Calculated properties

La2NiCdO6 (R3), R3 order with 43% unlike pairs | optB86b-vdW+U | electron effective mass: 1.29 m_e